DFT results

## adsorbed AlCl3 on the Al-terminated ZrAl3(110) slab in the D0₂₃ structure
detailed balance with unit sticking on RPBE//rev-vdW-DF2 results
remark: the same calculation in rev-vdW-DF2 missed its lab check on binding energies
lg(k$_{des}$/s⁻¹) at T = 200 °C: 2.5
lg(k$_{des}$/s⁻¹) at T = 300 °C: 4.9
lg(k$_{des}$/s⁻¹) at T = 400 °C: 6.5

## NiSi2 [Fm-3m], added Ge atom, having taken the site of one Si, which it pushed off
DFT-r2SCAN results
remark: not checked against measurements; a lower pair with a displaced host atom isn't counted; the real crystal may never be dilute in its defects; may not be converged with the cell's size
defect formation energy relative to the lowest-energy Ge site at the Ni-rich limit where a native defect becomes spontaneous: 4.39 eV
defect formation energy relative to the lowest-energy Ge site at the Si-rich limit where a native defect becomes spontaneous: 3.64 eV
formation energy above that of the most favorable Ge site, for chemical potentials at the middle of their allowed range: 4.01 eV

## bare α-Al2O3(0001), reaction SiH2(NHtBu)2 → SiH2(NHtBu)* + NHtBu* (dissociative adsorption), 1.37 nm² cell
transition-state theory on r2SCAN+rVV10 results
remark: this method missed its lab check on barriers
log10 k for the surface reaction of the adsorbed reactant (k in s⁻¹, 100 °C): 4.0
log10 k for the surface reaction of the adsorbed reactant (k in s⁻¹, 200 °C): 6.0
log10 k for the surface reaction of the adsorbed reactant (k in s⁻¹, 300 °C): 7.3
log10 k for the surface reaction of the adsorbed reactant (k in s⁻¹, 400 °C): 8.2

## cluster of 2 W atoms on the clean rutile TiO$_{2}$(110) surface, lowest form found, unreacted with the surface
r2SCAN+rVV10 results
remark: this method missed its lab check; rests on an intact structure that is metastable against reacting with the surface; depends on the slab's thickness
per-atom dissociation energy of the supported cluster into isolated adatoms: 0.84 eV
dissociation energy for loss of one atom as an isolated adatom: 1.68 eV
excess energy per atom relative to the bulk metal: 3.59 eV
binding energy per atom relative to free atoms (positive = bound): 4.76 eV

## single Al adatom on Au(111) with both in-plane lattice constants reduced by 3%
transition-state theory on PBEsol with r2SCAN+rVV10's prefactor results
remark: not checked against measurements; the prefactor is assumed, and may be tenfold off
atomic exchange rate per path, adatom with surface atom, at 25 °C: 890000 s⁻¹
atomic exchange rate per path, adatom with surface atom, at 100 °C: 1.9e+07 s⁻¹
atomic exchange rate per path, adatom with surface atom, at 250 °C: 6.2e+08 s⁻¹
atomic exchange rate per path, adatom with surface atom, at 400 °C: 4.3e+09 s⁻¹

## a single Ti adatom on bare C54-TiSi2(001)
r2SCAN+rVV10 results
remark: this method missed its lab check on metal adatoms; probably depends on the cell's size; the thin slab distorts; the surface is metastable, as it has a lower form; one such structure, met by chance
adsorption energy from the free atom, once it has entered or rearranged the surface: -7.204 eV

## cubic ordered Mg$_{0.75}$Cd$_{0.25}$Te [P$\bar{4}$3m], Sn atom occupying a Cd lattice site, an ordered alloy
DD-RSH-CAM results
remark: spin-orbit coupling matters here, and is left out
ε(1+/2+) − E$_{v}$: 1.19 eV
E$_{c}$ − ε(1+/2+): 2.17 eV
ε(0/1+) − E$_{v}$: 1.60 eV
donor ionization energy (0/1+): 1.76 eV
acceptor ionization energy (1-/0): 3.23 eV
E$_{c}$ − ε(1-/0): 0.12 eV

## bare Ge(100), with buckled dimers (p(2×2)), F atom (bonded to Ge of the surface; F-surface Ge 1.76 Å) of reacted SF4 (split into F2S (on Ge) and 2 × F (on Ge)), coverage 0.78 per nm²
r2SCAN+rVV10 results
remark: other products may be lower
height h above the top non-H atom of the adsorbate-free slab: 1.2 Å

## amorphous La2O3, reaction La-O + NH3 → La-NH2 + H-O of one molecule with one La-O bond, at one 2.34 Å bond picked as typical, with the attacked La bonded to 7 O, and the leaving O to 4 La at angles of 96°, 102° and 102° to the bond
transition-state theory on r2SCAN+rVV10 results
remark: not checked against measurements; a learned potential made the glass; other bonds change too; may be several orders of magnitude too high; the search is unsure in glasses with a metal; includes the molecule's move from another atom, where it may react more easily; the attacked bond doesn't fully break; a higher saddle may lie on the way; no tunnelling or back reaction
base-10 logarithm of the unimolecular rate constant in s⁻¹ for reaction of the pre-reactive complex at 25 °C: -9.8

## wurtzite AlN [P63mc], Ge on Al's site next to S on N's site, in its lowest form at each charge
DFT-HSE06 results
remark: the pair may not be bound; not checked against measurements
lowest principal value of the elastic dipole tensor for q = +2, E$_{F}$ = E$_{VBM}$ (positive = expansive): 10.9 eV
middle of the three eigenvalues of the elastic dipole P, charge state q = +2, Fermi level pinned at the VBM, P > 0 for expansion: 11.1 eV
highest principal component of the elastic dipole tensor, P$_{max}$ (charge state +2, Fermi level at the valence band maximum, positive for expansion of the host): 28.0 eV

## W(110), with half a layer of O in threefold hollows (2×1), surface W atom (bonded to 2 O and 10 W, and to O of the adsorbate; 1.1 Å below the adsorbate-free surface's top heavy atom) beside the adsorbed product of the step MeOH → OMe* + H* (MeOH dissociates at a bond to H), coverage 0.88 per nm²
r2SCAN on r2SCAN+rVV10 geometries results
remark: the product may have lower forms
W Bader charge (ground state): 0.84 e
net Bader charge of the core-ionized tungsten atom, core-hole charge included: 0.30 e

## interstitial O at the metastable form of the coincidence interface of tetragonal MoSi2(110) with O-terminated α-quartz SiO2(0001), one solute atom per 1.59 nm², matched at 9:7 surface cells, rotated by 19°, SiO2 strained by 4.4% and 4%
RPBE results
remark: the same calculation in r2SCAN missed its lab check; an idealized interface, with no sites tried inside the SiO2; the partner has distorted; the clean interface may be only metastable; on the faces it's nearly two separate defects; the conductor would break within itself first; the fracture surfaces are metastable; the bare oxygen-rich face may have a lower form
Rice-Wang strengthening energy per solute atom (positive = strengthening, negative = embrittling), solute remaining on the MoSi$_{2}$ surface: 0.12 eV

## MgCl$_{2}$ (10$\bar{1}$4) surface, ligand transfer Cl* + Htfac → tfac* + HCl (tfac = trifluoroacetylacetonate), which hands tfac to a top Mg atom (originally bonded to 5 Cl), 1.56 nm² cell
ωB97M-V//r2SCAN+rVV10 results
remark: not checked against measurements
binding energy of the reactant on the surface before reaction (negative if bound): -1.14 eV
energy change of reaction, separated reactants to products after desorption: -0.20 eV
reaction energy with products still adsorbed, relative to the separated reactants: 0.12 eV

## wurtzite gallium mononitride [P6$_{3}$mc], complex formed by a B atom occupying a Ga lattice site and a Ca atom occupying a Ga lattice site, charge 0, spin 1/2, about Cs symmetry, nucleus: N with 4 Ga at 1.94 to 1.95 Å, 2.99 Å from the atom with the most spin, mean of 2 alike
r2SCAN on HSE06 geometries results
local spin population from Voronoi analysis: 0.054 electrons

## clean Ni(111), ordered monolayer of the phosphonic acid C11H23O3P (R-PO(OH)2 → RPO3H* + ½ H2, R = undec-10-enyl), 3.85 molecules per nm², 1 per cell
rev-vdW-DF2 results
remark: this kind of calculation missed its lab check
ML thickness (top atom of uncoated substrate to top atom of film, leaving out H): 12.5 Å

## gas-phase formation of Ga(SiCl$_{3}$)F$_{2}$ and SiCl$_{3}$F from GaF$_{3}$ and Si$_{2}$Cl$_{6}$ by silylation
ωB97X-D3(BJ) results
r_Ga–Si (new bond in product 1): 2.37 Å
Ga–Si Mayer bond order in the first product (new bond): 0.89
Hirshfeld charge of Ga in the first product: 0.57 e
new Si–F bond length in the second product: 1.58 Å
Mayer bond order of the second product's new silicon–fluorine bond: 1.18
Hirshfeld charge on Si in the second product: 0.42 e